Simulation summary

When Fe4Al3Si [P4/mmm, no. 123] is calculated with TM, the magnetization M is 0.21 μB per atom.
We ran PET-OMat-S (machine-learned potential) on Br substituting for Se (site 4 of 4) in Pt5PdSe12 [C2/m] (1 in 24) (remark: doubtful: it includes the strain energy of another functional's geometry) and found that its energy of substitution is 0.20 eV.
We ran r²SCAN on LaY2ScP4 [P2/m, no. 10] and found that its unit cell dimension a is 6.977 Å, its b-axis length is 4.038 Å and its c-axis lattice parameter is 6.988 Å.
When Ag2RhI6 [R-3, no. 148] is calculated with HISS+SOC, the density of states within about 0.4 eV of the Fermi energy is 0.587 states/eV per atom.
We ran HISS on Ca2AlGaAs2O2 [Cm, no. 8] and found that its calculated band-gap energy is 2.72 eV.
We ran BLYP on the AuGaTe3(010) surface [P-1, no. 2] (19.2 Å film) (remark: doubtful: it includes the strain energy of another functional's geometry) and found that its specific surface energy is -0.03 J m⁻².
We ran rVV10 on a neutral sulfur vacancy (VS) (site 2 of 8) in WTiMo2S8 [P3m1, no. 156] (36-atom cell) and found that its density of states within about 0.4 eV of the Fermi energy is 0.218 states/eV per atom.
When tetragonal AgInSe2 is calculated with r²SCAN, the calculated band-gap energy is 0.37 eV. Experiment gives AgInSe2 (I-42d) a band gap of 1.2 eV.
When gallium at the gold position (GaAu) (site 2 of 4) in Au4AgCu2Sn5 [P3m1, no. 156] (1 in 12) is calculated with PBEsol, the density of states within about 0.4 eV of the Fermi energy is 0.383 states/eV per atom.
When Sc3Au3Zn2Sn [Amm2] is calculated with vdW-DF3-opt2, the calculated band-gap energy is 0.00 eV.
We ran HISS on nitrogen at the oxygen position (NO) (next to 2 Cu and 2 Mg) in MgCu2O4 [Imma, no. 74] (12.5% N) and found that its net magnetic moment of the simulation cell (spin only) is 5.001 μ_B and its largest atomic spin magnetic moment is 1.166 μ_B.
We ran PBEsol on the MoFe4(100) surface [I4/m, no. 87] (9.6 Å film) and found that its specific surface energy is 3.08 J m⁻².
We ran HSE06 on a neutral C vacancy in MgCoNi2C [P4/mmm] (30-atom cell) and found that its density of states within about 0.4 eV of the Fermi energy is 0.265 states/eV per atom.
When CrMnAl2 [P4mm, no. 99] is calculated with PET-OMat-S (machine-learned potential), the c44 is 164.6 GPa, the ν_VRH is 0.230, the polycrystalline longitudinal sound velocity is 7.753 km s⁻¹, the speed of sound (shear waves, polycrystal) is 4.589 km s⁻¹ and the Θ_D (elastic) is 649.3 K.
When the Ti5In2Sn(100) surface [I4/mmm, no. 139] (4.1 Å film) is calculated with LDA, the density of states within about 0.2 eV of the Fermi energy is 1.605 states/eV per atom.
When L12 VCo3 is calculated with HSE06, the density of states within about 0.4 eV of the Fermi energy is 0.351 states/eV per atom.
We ran r²SCAN on indium at the cobalt position (InCo) (site 2 of 2) in kotoite-type Co3B2O6 (1 in 12) (remark: not the ground state) and found that its net magnetic moment of the simulation cell (spin only) is 32 μ_B and its largest atomic spin magnetic moment is 2.656 μ_B.
We ran PBEsol on Sc6Si2C [Fm-3m, no. 225] and found that its ν_VRH is 0.242, its polycrystalline longitudinal sound velocity is 6.905 km s⁻¹, its speed of sound (shear waves, polycrystal) is 4.029 km s⁻¹ and its Θ_D (elastic) is 506.7 K.
We ran PBEsol on YNiIn2 [Cmcm, no. 63] and found that its B_0 is 92 GPa.
When zirconium at the scandium position (ZrSc) (site 2 of 3) in Sc3In2AlN6 [Pmm2, no. 25] (1 in 12) is calculated with HSE06, the calculated maximum gap around the Fermi energy is 2.296 eV and the calculated electronic gap between occupied and empty levels is 0.000 eV.
We ran r²SCAN on the MgTiCuIn(110) surface [P4mm, no. 99] (8.5 Å film) and found that its calculated band-gap energy is 0.00 eV.
When the Cd5STe4(100) surface [Imm2, no. 44] (9.0 Å film) is calculated with PBEsol, the VBM depth below vacuum is 5.41 eV.
We ran HSE06 on La substituting for Y (site 1 of 2) in YPtAs [P63/mmc] (1 in 12) and found that its density of states within about 0.4 eV of the Fermi energy is 0.195 states/eV per atom.
We ran r2SCAN+D3(BJ)-ATM on molybdenum at the tantalum position (MoTa) in Mg2TaN3 [C2/m, no. 12] (1 in 6) (remark: doubtful: differences from other cells or methods may come from unequal k-meshes, smearings or other settings) and found that its largest atomic spin magnetic moment is 0.502 μ_B.